Simulation summary

r²SCAN+rVV10 predicts that SrNiSb (P6$_{3}$/mmc) has an interband ε2 (0.5 eV) of 4.3, an interband ε2 (0.75 eV) of 29, an interband ε2 (1 eV) of 11, an interband ε2 (1.25 eV) of 12, an interband ε2 (1.5 eV) of 8.7 and an interband ε2 (2 eV) of 8.2.